Simulation summary

ZrNbAl4 [F-43m, no. 216], +1% biaxial strain in the (001) plane; DFT-r2SCAN; density 4.785 g/cm³; mean distance to the nearest neighbour 2.755 Å; shortest distance from Nb to its first shell of neighbours 3.044 Å; longest distance from Nb to its first shell of neighbours 3.205 Å; strain normal to the (001) plane -0.439 %